Calculated properties

According to HSE06, the (11-20) surface plane of Zr2PtPdGa2 (P-6m2, no. 187) (8.9 Å thick layer) has a DOS within ~0.2 eV of E_F of 0.630 states/eV per atom.
According to HSE06, the (1 0 0) surface plane of K2NaSbO4 (I-4, no. 82) (15.3 Å thick layer) has a valence band maximum below the vacuum level of 7.17 eV.
According to HSE06, a neutral Cu vacancy (next to 3 Al and 8 Cu) in Ru2Cu7Al3 (P3m1) (36-atom cell) has a DOS within ~0.4 eV of E_F of 0.305 states/eV per atom.
According to PBEsol, tellurium at the arsenic position (Te_{As}) in Co3AsO8 (R-3m, no. 166) (on 1 of 4 sublattice sites) has a substitution energy E_sub of 0.79 eV.